When trigonal SrGaSn in P3m1 is calculated with r2SCAN, the DOS at E_F is 0.37 per eV per atom.

When orthorhombic TaW5 in Cmmm is calculated with r2SCAN, the DOS at E_F is 0.34 per eV per atom.

When tetragonal YAg8Al4 in I4/mmm is calculated with r2SCAN, the DOS at E_F is 0.31 per eV per atom.

We ran r2SCAN on rhombohedral PtAu in R-3m and found that its DOS at E_F is 0.82 per eV per atom.

When monoclinic Y3Sc7 in C2/m is calculated with r2SCAN, the DOS at E_F is 1.18 per eV per atom.

We ran r2SCAN on tetragonal LaPdZnSi2 in I-4m2 and found that its DOS at E_F is 0.24 per eV per atom.

We ran r2SCAN on tetragonal PdPtAuAl in P4mm and found that its DOS at E_F is 0.28 per eV per atom.

When orthorhombic La2NiCu in Amm2 is calculated with r2SCAN, the DOS at E_F is 0.99 per eV per atom.

We ran r2SCAN on hexagonal NdHg2 in P6/mmm and found that its DOS at E_F is 0.67 per eV per atom.

When orthorhombic YCo2RhSi2 in Imma is calculated with r2SCAN, the DOS at E_F is 0.20 per eV per atom.

We ran r2SCAN on cubic YAgPd6O8 in Pm-3 and found that its DOS at E_F is 0.16 per eV per atom.

We ran r2SCAN+rVV10 on monoclinic RhAuBi3 in P21/c and found that its DOS at E_F is 0.50 per eV per atom.

We ran r2SCAN on cubic Cr3Ge in Pm-3n and found that its DOS at E_F is 0.61 per eV per atom.

When orthorhombic K2InSb in Pbcm is calculated with r2SCAN+rVV10, the DOS at E_F is 0.063 per eV per atom.

We ran r2SCAN on tetragonal MnAu6In2 in P42/mnm and found that its DOS at E_F is 0.33 per eV per atom.

We ran r2SCAN on cubic Nb6FeIr in Pm-3 and found that its DOS at E_F is 0.84 per eV per atom.